{"formula": "orthorhombic Sb₄Se₅S", "sg": "Pmn2₁, No. 31", "xc": "r2SCAN+D3(BJ)", "remark": "doubtful: it includes the strain energy of another functional's geometry", "mixing energy relative to Sb₂Se₃ and Sb₂S₃ in the Pnma structure [meV/atom]": 1.942}